{"formula": "a-GaZnO (Ga:Zn = 1:5)", "case": "O atom (bonded to 4 Zn; to 3 Zn without the defect; 3.35 Å from the defect) at interstitial H (charge -1; as a hydroxyl; nearest metals Zn at 2.4 Å, Zn at 2.5 Å, Zn at 2.5 Å, Zn at 2.8 Å and Zn at 3.1 Å)", "xc": "LAK on r2SCAN geometries", "remark": "such values missed their lab check; a learned potential made the glass; it may ionize in a larger cell; metals trap two of the electrons, and in HSE06 such forms are almost never as stable as charge +1", "quadrupole coupling C_Q of ¹⁷O [MHz]": 1.79}
{"formula": "a-InGaO (In:Ga = 3:1)", "case": "O atom (bonded to 4 In; 3.89 Å from the defect) at an O vacancy (charge +2; the missing O was bonded to 3 In and 1 Ga; nearest metals In at 2.2 Å, Ga at 2.2 Å, In at 2.3 Å, In at 2.5 Å and In at 3.3 Å)", "xc": "r2SCAN", "remark": "such values missed their lab check; a learned potential made the glass; the structure isn't a minimum in HSE06", "quadrupole coupling C_Q of ¹⁷O [MHz]": -1.62, "field-gradient asymmetry η": 0.72}
{"formula": "amorphous In-Ga-Zn oxide (In:Ga:Zn = 2:1:3)", "case": "O atom (of a hydroxyl; neighbours Ga at 1.89 Å (which has 5 O), Zn at 1.95 Å (4 O); H at 0.985 Å; 0.99 Å from the defect) at interstitial H (charge -1; as a hydroxyl; nearest metals Zn at 2.4 Å, Zn at 2.5 Å, Ga at 2.5 Å, In at 2.8 Å and Ga at 3.0 Å)", "xc": "r2SCAN", "remark": "such values missed their lab check; a learned potential made the glass; metals trap two of the electrons, and in HSE06 such forms are almost never as stable as charge +1; includes a lasting rearrangement of the glass", "quadrupole coupling C_Q of ¹⁷O [MHz]": 5.91, "field-gradient asymmetry η": 0.77}
{"formula": "a-InGaZnO (In:Ga:Zn = 1:3:2)", "case": "O atom (bonded to 2 In and 1 Ga; 3.22 Å from the defect) at an O vacancy with one H 2.5 Å away (charge -1; as H on metal; the missing O was bonded to 2 In, 1 Ga and 1 Zn; the metals nearest to the vacant site are In at 1.8 Å, In at 1.9 Å, Ga at 2.3 Å, Zn at 2.5 Å and Zn at 3.7 Å)", "xc": "LAK on r2SCAN geometries", "remark": "such values missed their lab check; a learned potential made the glass; metals trap two of the electrons, and in HSE06 such forms are almost never as stable as charge +1", "quadrupole coupling C_Q of ¹⁷O [MHz]": 2.93}
{"formula": "amorphous Ga-Zn oxide (Ga:Zn = 5:1)", "case": "O atom (bonded to 3 Ga; 3.66 Å from the defect) at an O vacancy holding one H (charge +1; as H on metal; the missing O was bonded to 3 Ga; nearest metals Ga at 1.7 Å, Ga at 2.7 Å, Ga at 2.8 Å, Ga at 3.1 Å and Ga at 3.4 Å)", "xc": "HSE06 on r2SCAN geometries", "remark": "such values missed their lab check; a learned potential made the glass", "quadrupole coupling C_Q of ¹⁷O [MHz]": 5.10}
{"formula": "a-InZnO (In:Zn = 1:1)", "case": "O atom (bonded to 1 In and 3 Zn; 3.93 Å from the defect) at interstitial H (charge -1; as H on metal; nearest metals Zn at 1.7 Å, Zn at 1.8 Å, Zn at 2.8 Å, Zn at 3.1 Å and In at 3.5 Å)", "xc": "r2SCAN", "remark": "such values missed their lab check; a learned potential made the glass; usually not the lowest form at this charge", "quadrupole coupling C_Q of ¹⁷O [MHz]": -2.03, "field-gradient asymmetry η": 0.77}
{"formula": "a-InGaZnO (In:Ga:Zn = 1:3:6)", "case": "O atom (bonded to 2 Ga and 2 Zn; 3.73 Å from the defect) at an O vacancy (charge 0; the missing O was bonded to 1 In, 1 Ga and 2 Zn; nearest metals Zn at 1.6 Å, Zn at 1.7 Å, In at 2.2 Å, Ga at 2.4 Å and Zn at 2.8 Å)", "xc": "r2SCAN", "remark": "such values missed their lab check; a learned potential made the glass", "quadrupole coupling C_Q of ¹⁷O [MHz]": 4.39, "field-gradient asymmetry η": 0.40}
{"formula": "a-GaZnO (Ga:Zn = 1:1)", "case": "O atom (bonded to 2 Ga and 1 Zn; 3.97 Å from the defect) at an O vacancy holding one H (charge -1; as H on metal; the missing O was bonded to 2 Ga and 1 Zn; nearest metals Ga at 1.2 Å, Ga at 1.8 Å, Zn at 2.1 Å, Ga at 3.4 Å and Ga at 3.7 Å)", "xc": "HSE06 on r2SCAN geometries", "remark": "such values missed their lab check; a learned potential made the glass; metals trap two of the electrons", "quadrupole coupling C_Q of ¹⁷O [MHz]": 5.88}
{"formula": "amorphous In-Ga oxide (In:Ga = 2:1)", "case": "O atom (bonded to 2 In and 1 Ga; 2.94 Å from the defect) at an O vacancy (charge +2; the missing O was bonded to 2 In and 1 Ga; nearest metals Ga at 2.0 Å, In at 2.0 Å, In at 2.5 Å, In at 3.4 Å and In at 3.4 Å)", "xc": "r2SCAN", "remark": "such values missed their lab check; a learned potential made the glass", "quadrupole coupling C_Q of ¹⁷O [MHz]": 4.95, "field-gradient asymmetry η": 0.61}
{"formula": "amorphous In-Ga-Zn oxide (In:Ga:Zn = 3:1:1)", "case": "O atom (bonded to 1 In and 2 Ga; 2.78 Å from the defect) at interstitial H (charge +1; as a hydroxyl; nearest metals In at 2.6 Å, Ga at 2.7 Å, In at 2.7 Å, In at 2.9 Å and In at 3.0 Å)", "xc": "LAK on r2SCAN geometries", "remark": "such values missed their lab check; a learned potential made the glass", "quadrupole coupling C_Q of ¹⁷O [MHz]": 2.77}
{"formula": "a-GaZnO (Ga:Zn = 1:2)", "case": "O atom (bonded to 1 Ga and 3 Zn; to 1 Ga and 2 Zn without the defect; 3.74 Å from the defect) at interstitial H (charge +1; as a hydroxyl; nearest metals Ga at 2.4 Å, Zn at 2.5 Å, Zn at 2.6 Å, Zn at 2.8 Å and Ga at 2.9 Å)", "xc": "HSE06 on r2SCAN geometries", "remark": "such values missed their lab check; a learned potential made the glass; includes a lasting rearrangement of the glass", "quadrupole coupling C_Q of ¹⁷O [MHz]": -3.02}
{"formula": "a-InZnO (In:Zn = 5:1)", "case": "O atom (bonded to 4 In; 3.86 Å from the defect) at two interstitial H from a split H2 (charge 0; as one H on metal and a hydroxyl; the metals nearest to either H are In at 1.8 Å, Zn at 2.3 Å, In at 2.6 Å, In at 2.8 Å and In at 3.2 Å)", "xc": "r2SCAN", "remark": "such values missed their lab check; a learned potential made the glass", "quadrupole coupling C_Q of ¹⁷O [MHz]": -1.51, "field-gradient asymmetry η": 0.74}